crystal & system & theory & remark & isotropic ¹³C hyperfine coupling a [MHz] & axial ¹³C hyperfine coupling b (A∥ = a + 2b) [MHz] & net spin on the atom (in its Voronoi cell) [electrons] & net s spin on the atom (in its PAW sphere) [electrons] & net p spin on the atom (in its PAW sphere) [electrons] \\
\hline
4H-silicon carbide & oxygen–hydrogen complex (O_i–H_i), 4H polytype, charge 0, spin 1/2, about C1 symmetry, nucleus: C with 4 Si at 1.87 to 1.90 Å, 4.57 Å from the atom with the most spin & HSE06 hybrid DFT & this charge is never the stable one & 23.9 & 1.20 & 0.014 & 0.003 & 0.006 \\